Computed values

formula & case & functional & remark & result \\
\hline
gas-phase reaction HfCpCl3 + SiH(OSiH3)3 → Hf(Si(OSiH3)3)Cl3 + CpH & second reactant: a molecular model of a hydride; surface modeled: silica & ωB97X-D3(BJ) & - & Hf–C interatomic distance for the bond that reacts in the first reactant 2.47 Å; MBO of the reacting Hf–C bond in reactant 1 1.82; Hirshfeld charge q_Hf in reactant 1 0.56 e; H–Si interatomic distance for the bond undergoing reaction in the second reactant 1.47 Å; H–Si Mayer bond order in the second reactant (reacting bond) 0.97 \\
reactant complex of the gas-phase reaction HfCp2Cl2 + HOSiH2OSiH2OH → Hf(OSiH2OSiH2OH)CpCl2 + CpH & singlet; second reactant: a molecular model of a pair of neighbouring silanols; surface modeled: silica & ωB97X-D3(BJ) & - & Hf-C bond length (bond that breaks during the reaction) 2.46 Å; MBO of the Hf–C bond that breaks in the reaction 1.96; H-O bond length (bond that breaks during the reaction) 0.97 Å; MBO of the H–O bond that breaks in the reaction 0.89; Hf-O bond distance (bond that forms during the reaction) 4.17 Å; Hf-O Mayer bond order (bond formed by the reaction) 0.03 \\
reactant complex of the gas-phase reaction Hf(N(CH3)2)3Cp + HOSiH2OSiH2OH → Hf(OSiH2OSiH2OH)(N(CH3)2)3 + CpH & singlet; path: proton relay through the neighboring OH; second reactant: a molecular model of a pair of neighbouring silanols; surface modeled: silica & ωB97X-D3(BJ) & - & Hf-C bond length (bond that breaks during the reaction) 2.50 Å; MBO of the Hf–C bond that breaks in the reaction 1.77; H-O distance (shorter bond that the reaction breaks) 0.96 Å; H-O Mayer bond order (shorter bond that the reaction breaks) 0.94; H-O distance (longer bond that the reaction breaks) 0.97 Å; H-O Mayer bond order (longer bond that the reaction breaks) 0.89 \\
reactant complex of the gas-phase reaction HfCpCl3 + SiF(OSiH3)3 → HfCl3F + Si(OSiH3)3(cyclo[CHCHCHCHCH]) & singlet; second reactant: a molecular model of a fluoride; surface modeled: silica & ωB97X-D3(BJ) & - & Hf-C bond length (bond that breaks during the reaction) 2.47 Å; MBO of the Hf–C bond that breaks in the reaction 1.87; Si-F bond length (bond that breaks during the reaction) 1.60 Å; MBO of the Si–F bond that breaks in the reaction 1.10; Hf-F bond distance (bond that forms during the reaction) 3.43 Å; Hf-F Mayer bond order (bond formed by the reaction) 0.03 \\
gaseous HfMeF2⁺ & singlet, cation of: difluoro(methyl)hafnium & ωB97X-D3(BJ) & - & d(Hf–C) 2.135 Å; distance between the central Hf atom and a coordinating F atom 1.849 Å; C–Hf–F angle 104 °; angle between two Hf–F bonds 110 ° \\
the gas-phase reaction Hf(MeCp)2(CH3)2 + cyclo[CH2SiH2CH2SiH2] → Hf(CH2SiH2CH2SiH2CH3)(MeCp)2(CH3) & second reactant: a molecular model of a carbosilane ring of two Si; surface modeled: a low-k organosilicate & ωB97X-D3(BJ) & - & Hf–C distance in the product (broken bond) 6.08 Å; Hf–C Mayer bond order in the product (broken bond) 0.00; Hf-C distance in the product (new bond) 2.25 Å; MBO(Hf–C) for the new bond in the product 0.94; Si-C distance in the product (new bond) 1.87 Å; MBO(Si–C) for the new bond in the product 1.10 \\
the gas-phase reaction Hf(CH3O)3Cp + SiF(OH)(OSiH3)2 → Hf(OSiF(OSiH3)2)(CH3O)3 + CpH & second reactant: a molecular model of a silanol beside a fluoride; surface modeled: silica & ωB97X-D3(BJ) & - & Hf–C interatomic distance for the bond that reacts in the first reactant 2.51 Å; MBO of the reacting Hf–C bond in reactant 1 1.56; Hirshfeld charge q_Hf in reactant 1 0.73 e; H–O interatomic distance for the bond undergoing reaction in the second reactant 0.96 Å; H–O Mayer bond order in the second reactant (reacting bond) 0.93 \\
gas-phase reaction Hf(CH3O)(MeCp)2(CH3) + cyclo[OSiH2OSiH2] → Hf(OSiH2OSiH2CH3)(CH3O)(MeCp)2 & second reactant: a molecular model of a siloxane ring of two Si; surface modeled: silica & ωB97X-D3(BJ) & - & Hf–C interatomic distance for the bond that reacts in the first reactant 2.27 Å; MBO of the reacting Hf–C bond in reactant 1 1.07; Hirshfeld charge q_Hf in reactant 1 0.56 e; Si–O interatomic distance for the bond undergoing reaction in the second reactant 1.68 Å; Si–O Mayer bond order in the second reactant (reacting bond) 1.06; Hirshfeld stockholder charge on the Si atom where the second reactant reacts 0.5 e \\
gaseous HfMe2⁺ & doublet, cation of: dimethylhafnium & ωB97X-D3(BJ) & - & distance between the central Hf atom and a coordinating C atom 2.123 Å; angle between two Hf–C bonds 103 ° \\
the gas-phase reaction Hf(CH3)2Cp2 + SiH3NHSiH3 → Hf(N(SiH3)2)(CH3)2Cp + CpH & second reactant: a molecular model of an imide bridge; surface modeled: silicon nitride & ωB97X-D3(BJ) & - & Hf–C interatomic distance for the bond that reacts in the first reactant 2.50 Å; MBO of the reacting Hf–C bond in reactant 1 1.67; Hirshfeld charge q_Hf in reactant 1 0.53 e; H–N interatomic distance for the bond undergoing reaction in the second reactant 1.01 Å; H–N Mayer bond order in the second reactant (reacting bond) 0.91 \\
the product complex of the gas-phase reaction Hf(CH3O)(MeCp)2(CH3) + HOSiH2OSiH2OH → Hf(OSiH2OSiH2OH)(CH3O)(MeCp)(CH3) + MeCpH & singlet; second reactant: a molecular model of a pair of neighbouring silanols; surface modeled: silica; MeCpH: 1-methylcyclopentadiene & ωB97X-D3(BJ) & - & Hf-C bond length (bond that breaks during the reaction) 4.12 Å; MBO of the Hf–C bond that breaks in the reaction 0.00; H-O bond length (bond that breaks during the reaction) 3.45 Å; MBO of the H–O bond that breaks in the reaction 0.00; Hf-O bond distance (bond that forms during the reaction) 2.01 Å; Hf-O Mayer bond order (bond formed by the reaction) 0.85 \\
reactant complex of the gas-phase reaction Hf(CH3O)(MeCp)2(CH3) + Si(OH)(NH2)3 → Hf(OSi(NH2)3)(CH3O)(MeCp)2 + CH4 & singlet; second reactant: a molecular model of a silanol on nitride; surface modeled: silicon nitride & ωB97X-D3(BJ) & - & Hf-C bond length (bond that breaks during the reaction) 2.27 Å; MBO of the Hf–C bond that breaks in the reaction 1.08; H-O bond length (bond that breaks during the reaction) 0.98 Å; MBO of the H–O bond that breaks in the reaction 0.84; Hf-O bond distance (bond that forms during the reaction) 3.91 Å; Hf-O Mayer bond order (bond formed by the reaction) 0.05 \\
intermediate of the gas-phase reaction Hf(MeCp)2(CH3)2 + HOSiH2OSiH2OH → Hf(OSiH2OSiH2OH)(MeCp)(CH3)2 + MeCpH & singlet, whose only reacting bonds are the old H-O and the new Hf-O and the new H-C; path: direct proton transfer from the second OH; second reactant: a molecular model of a pair of neighbouring silanols; surface modeled: silica; MeCpH: 1-methylcyclopentadiene & ωB97X-D3(BJ) & - & Hf-C bond length (bond that breaks during the reaction) 4.05 Å; MBO of the Hf–C bond that breaks in the reaction 0.03; H-O distance (shorter bond that the reaction breaks) 0.98 Å; H-O Mayer bond order (shorter bond that the reaction breaks) 0.83; H-O distance (longer bond that the reaction breaks) 2.95 Å; H-O Mayer bond order (longer bond that the reaction breaks) 0.00 \\
gaseous HfEtCl3⁺ & doublet, cation of: trichloro(ethyl)hafnium & ωB97X-D3(BJ) & - & distance between the central Hf atom and a coordinating C atom 2.434 Å; distance between the central Hf atom and a coordinating Cl atom 2.275 Å; smallest C–Hf–Cl bond angle 99 °; θ$_{max}$(C–Hf–Cl) 112 °; smallest angle between two Hf–Cl bonds at the same Hf atom 112 °; largest angle subtended at Hf by two Cl atoms 114 ° \\
gaseous Hf(iPr)(OMe)3 & - & PBE0-D3(BJ) & - & Hf-C bond distance, center to ligand 2.228 Å; Hf-O bond distance, center to ligand 1.912 Å; intrinsic atomic orbital (IAO) charge of the central Hf atom 1.51 e; Bader partial charge on the Hf centre 2.54 e \\
gas-phase reaction HfCpCl3 + Si(NH2)4 → Hf(NHSi(NH2)3)Cl3 + CpH & second reactant: a molecular model of an amino group; surface modeled: silicon nitride & ωB97X-D3(BJ) & - & Hf–C interatomic distance for the bond that reacts in the first reactant 2.47 Å; MBO of the reacting Hf–C bond in reactant 1 1.82; Hirshfeld charge q_Hf in reactant 1 0.56 e; H–N interatomic distance for the bond undergoing reaction in the second reactant 1.01 Å; H–N Mayer bond order in the second reactant (reacting bond) 0.95 \\
reactant complex of the gas-phase reaction HfCp2Cl2 + Si(O)(OSiH3)2 → Hf(OSi(OSiH3)2(cyclo[CHCHCHCHCH]))CpCl2 & singlet; second reactant: a molecular model of a silanone, which is an Si=O; surface modeled: silica & ωB97X-D3(BJ) & - & Hf-C bond length (bond that breaks during the reaction) 2.46 Å; MBO of the Hf–C bond that breaks in the reaction 2.06; Hf-O bond distance (bond that forms during the reaction) 4.03 Å; Hf-O Mayer bond order (bond formed by the reaction) 0.00; Si-C bond distance (bond that forms during the reaction) 3.79 Å; Si-C Mayer bond order (bond formed by the reaction) 0.00 \\
gas-phase reaction Hf(CH3)2Cp2 + SiF(OH)(OSiH3)2 → Hf(OSiF(OSiH3)2)(CH3)2Cp + CpH & second reactant: a molecular model of a silanol beside a fluoride; surface modeled: silica & ωB97X-D3(BJ) & - & Hf–C interatomic distance for the bond that reacts in the first reactant 2.50 Å; MBO of the reacting Hf–C bond in reactant 1 1.67; Hirshfeld charge q_Hf in reactant 1 0.53 e; H–O interatomic distance for the bond undergoing reaction in the second reactant 0.96 Å; H–O Mayer bond order in the second reactant (reacting bond) 0.93 \\
gas-phase reaction Hf(CH3)2Cp2 + cyclo[OSiH2OSiH2] → Hf(OSiH2OSiH2(cyclo[CHCHCHCHCH]))(CH3)2Cp & second reactant: a molecular model of a siloxane ring of two Si; surface modeled: silica & ωB97X-D3(BJ) & - & Hf–C interatomic distance for the bond that reacts in the first reactant 2.50 Å; MBO of the reacting Hf–C bond in reactant 1 1.67; Hirshfeld charge q_Hf in reactant 1 0.53 e; Si–O interatomic distance for the bond undergoing reaction in the second reactant 1.68 Å; Si–O Mayer bond order in the second reactant (reacting bond) 1.06; Hirshfeld stockholder charge on the Si atom where the second reactant reacts 0.5 e \\
transition state of the gas-phase reaction Hf(CH3O)(MeCp)2(CH3) + SiH(NH2)3 → HfH(CH3O)(MeCp)2 + Si(CH3)(NH2)3 & singlet path; second reactant: a molecular model of a hydride on nitride; surface modeled: silicon nitride & ωB97X-D3(BJ) & - & length of the Hf-C bond being cleaved 2.75 Å; breaking-bond Hf-C MBO 0.21; length of the Si-H bond being cleaved 1.63 Å; breaking-bond Si-H MBO 0.44; r_Hf–H (forming bond) 1.89 Å; Mayer bond index for the forming Hf-H bond 0.46 \\
reactant complex of the gas-phase reaction HfCpCl3 + C6H5OH → Hf(OC6H5)Cl3 + CpH & singlet; second reactant: a molecular model of a phenolic hydroxyl; surface modeled: an oxidised carbon mask, or a resist & ωB97X-D3(BJ) & - & Hf-C bond length (bond that breaks during the reaction) 2.47 Å; MBO of the Hf–C bond that breaks in the reaction 1.89; H-O bond length (bond that breaks during the reaction) 0.97 Å; MBO of the H–O bond that breaks in the reaction 0.90; Hf-O bond distance (bond that forms during the reaction) 2.40 Å; Hf-O Mayer bond order (bond formed by the reaction) 0.29 \\
gaseous HfEt(OMe)3 & - & PBE0-D3(BJ) & - & Hf-C bond distance, center to ligand 2.224 Å; Hf-O bond distance, center to ligand 1.911 Å; intrinsic atomic orbital (IAO) charge of the central Hf atom 1.52 e; Bader partial charge on the Hf centre 2.55 e \\
reactant complex of the gas-phase reaction HfCpCl3 + Si(OH)(NH2)3 → Hf(OSi(NH2)3)Cl3 + CpH & singlet; second reactant: a molecular model of a silanol on nitride; surface modeled: silicon nitride & ωB97X-D3(BJ) & - & Hf-C bond length (bond that breaks during the reaction) 2.49 Å; MBO of the Hf–C bond that breaks in the reaction 1.86; H-O bond length (bond that breaks during the reaction) 0.97 Å; MBO of the H–O bond that breaks in the reaction 0.90; Hf-O bond distance (bond that forms during the reaction) 2.35 Å; Hf-O Mayer bond order (bond formed by the reaction) 0.33 \\
the gas-phase reaction Hf(N(CH3)2)3Cp + SiH3NHSiH3 → Hf(N(SiH3)2)(N(CH3)2)3 + CpH & second reactant: a molecular model of an imide bridge; surface modeled: silicon nitride & ωB97X-D3(BJ) & - & Hf–C interatomic distance for the bond that reacts in the first reactant 2.51 Å; MBO of the reacting Hf–C bond in reactant 1 1.60; Hirshfeld charge q_Hf in reactant 1 0.63 e; H–N interatomic distance for the bond undergoing reaction in the second reactant 1.01 Å; H–N Mayer bond order in the second reactant (reacting bond) 0.91 \\
transition state of the gas-phase reaction HfCp2Cl2 + C6H5OH → Hf(OC6H5)CpCl2 + CpH & singlet path; second reactant: a molecular model of a phenolic hydroxyl; surface modeled: an oxidised carbon mask, or a resist & ωB97X-D3(BJ) & - & length of the Hf-C bond being cleaved 2.63 Å; breaking-bond Hf-C MBO 0.66; length of the H-O bond being cleaved 1.24 Å; breaking-bond H-O MBO 0.37; r_Hf–O (forming bond) 2.11 Å; Mayer bond index for the forming Hf-O bond 0.61 \\
reactant complex of the gas-phase reaction HfCpCl3 + SiH3NHSiH3 → Hf(N(SiH3)2)Cl3 + CpH & singlet; second reactant: a molecular model of an imide bridge; surface modeled: silicon nitride & ωB97X-D3(BJ) & - & Hf-C bond length (bond that breaks during the reaction) 2.47 Å; MBO of the Hf–C bond that breaks in the reaction 1.91; H-N bond length (bond that breaks during the reaction) 1.02 Å; MBO of the H–N bond that breaks in the reaction 0.88; Hf-N bond distance (bond that forms during the reaction) 2.38 Å; Hf-N Mayer bond order (bond formed by the reaction) 0.36 \\
gaseous Hf(vinyl)4 & - & PBE0-D3(BJ) & - & Hf-C bond distance, center to ligand 2.177 Å; intrinsic atomic orbital (IAO) charge of the central Hf atom 1.29 e; Bader partial charge on the Hf centre 2.29 e \\
ligand-exchange pathway from Hf(CH$_{3}$O)$_{4}$ + Al(CH$_{3}$)$_{3}$ to Hf(CH$_{3}$O)$_{3}$(CH$_{3}$) + Al(CH$_{3}$O)(CH$_{3}$)$_{2}$ in the gas phase & - & ωB97X-D3(BJ) & - & r(Hf–C) for the bond formed in the first product 2.24 Å; Mayer's bond order for the new hafnium-carbon bond in the first-listed product 0.98; charge on Hf in the first product from Hirshfeld population analysis 0.84 e; Al–O internuclear separation for the new bond in the second-listed product 1.70 Å; MBO of the newly formed Al–O bond in product 2 1.14; net charge on Al in the second product from Hirshfeld population analysis 0.62 e \\
gas-phase reaction HfCp2Cl2 + SiH3OH → Hf(OSiH3)CpCl2 + CpH & second reactant: a molecular model of a lone silanol, in its smallest model; surface modeled: silica & ωB97X-D3(BJ) & - & Hf–C interatomic distance for the bond that reacts in the first reactant 2.48 Å; MBO of the reacting Hf–C bond in reactant 1 1.80; Hirshfeld charge q_Hf in reactant 1 0.51 e; H–O interatomic distance for the bond undergoing reaction in the second reactant 0.96 Å; H–O Mayer bond order in the second reactant (reacting bond) 0.94 \\
gaseous HfMeCl3⁺ & doublet, cation of: trichloro(methyl)hafnium & ωB97X-D3(BJ) & - & d(Hf–C) 2.500 Å; distance between the central Hf atom and a coordinating Cl atom 2.272 Å; smallest C–Hf–Cl bond angle 104 °; θ$_{max}$(C–Hf–Cl) 105 °; angle between two Hf–Cl bonds 114 ° \\
the transition state of the gas-phase reaction Hf(MeCp)2(CH3)2 + Si(NH2)4 → Hf(NHSi(NH2)3)(MeCp)(CH3)2 + MeCpH & singlet path; second reactant: a molecular model of an amino group; surface modeled: silicon nitride; MeCpH: 1-methylcyclopentadiene & ωB97X-D3(BJ) & another of the model's groups binds in the highest saddle, which may lie too low & length of the Hf-C bond being cleaved 3.12 Å; breaking-bond Hf-C MBO 0.43; length of the H-N bond being cleaved 1.35 Å; breaking-bond H-N MBO 0.34; r_Hf–N (forming bond) 2.25 Å; Mayer bond index for the forming Hf-N bond 0.61 \\
intermediate of the gas-phase reaction HfCp2Cl2 + HOSiH2OSiH2OH → Hf(OSiH2OSiH2OH)CpCl2 + CpH & singlet, whose only reacting bonds are the old H-O and the new Hf-O and the new H-C; path: direct proton transfer from the second OH; second reactant: a molecular model of a pair of neighbouring silanols; surface modeled: silica & ωB97X-D3(BJ) & - & Hf-C bond length (bond that breaks during the reaction) 3.39 Å; MBO of the Hf–C bond that breaks in the reaction 0.17; H-O distance (shorter bond that the reaction breaks) 0.97 Å; H-O Mayer bond order (shorter bond that the reaction breaks) 0.87; H-O distance (longer bond that the reaction breaks) 2.64 Å; H-O Mayer bond order (longer bond that the reaction breaks) 0.00 \\